Q: What does DFT-PBEsol give for YCoNi2 (R-3m)?
A: The formation energy is -0.3 eV/atom.

Q: What does r2SCAN+rVV10 give for Bi₂PtO₂ (I4/mmm, #139)?
A: The formation energy is -0.7 eV/atom.

Task: estimate the DFT-r2SCAN result for NaMn2AsTe (I4mm).
Answer: formation energy -0.6 eV/atom

Task: estimate the DFT-PBE result for Na₂B₂S₅ (C2/c, #15).
Answer: formation energy -0.7 eV/atom

Q: What does DFT-PBE give for CaScGeH (P6̄m2, #187)?
A: The formation energy is -0.5 eV/atom.

Q: What does DFT-HSE06 give for Na₃Sr₂TaO₆ (C2/m, #12)?
A: The formation energy is -2.5 eV/atom.

Q: What does r2SCAN+D3 give for RbAuCl₃ (I4/mmm, #139)?
A: The formation energy is -1.3 eV/atom.

Task: estimate the DFT-r2SCAN result for CaMnGe (P6₃/mmc, #194).
Answer: formation energy -0.5 eV/atom

Task: estimate the r2SCAN+rVV10 result for AgTaS₂ (P6₃mc, #186).
Answer: formation energy -0.9 eV/atom

Task: estimate the DFT-r2SCAN result for CeNi₄Zn (P6̄m2, #187).
Answer: formation energy -0.3 eV/atom

Task: estimate the DFT-r2SCAN result for Mn₃N₄ (Fd3̄m, #227).
Answer: formation energy -0.4 eV/atom

Task: estimate the DFT-r2SCAN result for La₆OsCd₂ (Immm, #71).
Answer: formation energy -0.2 eV/atom

Q: What does r2SCAN+rVV10 give for BiAl2SbO6 (P-1)?
A: The formation energy is -2.4 eV/atom.

Task: estimate the r2SCANh result for LiCuBeS₂ (P3m1, #156).
Answer: formation energy -0.9 eV/atom

Task: estimate the DFT-PBE result for Cr₂Os (Fd3̄m, #227).
Answer: formation energy 0.0 eV/atom

Task: estimate the DFT-PBE result for ThAgTl (P63mc).
Answer: formation energy -0.2 eV/atom

Q: What does DFT-r2SCAN give for Fe₃Al₂Ge (P6/mmm, #191)?
A: The formation energy is -0.1 eV/atom.

Measurements on Co2As (phase not stated) find a formation enthalpy of -13.5 kcal/mol (298 K).
Task: estimate the DFT-r2SCAN result for dicobalt arsenide (P6̄2m, #189).
Answer: formation energy 0.0 eV/atom

Task: estimate the DFT-r2SCAN result for α-PbSnF4 (P4/nmm).
Answer: formation energy -2.5 eV/atom

Q: What does DFT-r2SCAN give for Tl₂Zn₃Se₄ (Ibam, #72)?
A: The formation energy is -0.7 eV/atom.

Q: What does DFT-PBE give for La₃AuI₃ (P2₁/m, #11)?
A: The formation energy is -1.2 eV/atom.

Q: What does DFT-PBE give for CsYbCl₃ (Pm3̄m, #221)?
A: The formation energy is -2.2 eV/atom.

Task: estimate the r2SCAN+U result for Li₆Mn₅O₁₂ (C2, #5).
Answer: formation energy -2.1 eV/atom

Q: What does DFT-r2SCAN give for Li₄Ba₃As₄ (Immm, #71)?
A: The formation energy is -1.1 eV/atom.

Q: What does DFT-PBE give for AgNbS2 (P63/mmc)?
A: The formation energy is -0.8 eV/atom.

Task: estimate the DFT-r2SCAN result for Hf3PbC2 (P63/mmc).
Answer: formation energy -0.9 eV/atom

Q: What does DFT-r2SCAN give for NaNiFeO4 (Pm)?
A: The formation energy is -1.4 eV/atom.

As measured, LiClO4 (Pnma) has a formation enthalpy of -91 kcal/mol (298 K).
Q: What does DFT-HSE06 give for lithium perchlorate (Pnma, #62)?
A: The formation energy is -0.6 eV/atom.

Task: estimate the r2SCAN+U result for Sr2CoZr2O7 (Cmcm).
Answer: formation energy -3.1 eV/atom

Task: estimate the DFT-r2SCAN result for K3NbO4 (I-42m).
Answer: formation energy -2.3 eV/atom

Task: estimate the DFT-PBE result for YbPt₃ (Pm3̄m, #221).
Answer: formation energy -0.7 eV/atom

Task: estimate the r2SCAN+U result for Sr₅Fe₄O₁₀ (I4/mmm, #139).
Answer: formation energy -2.4 eV/atom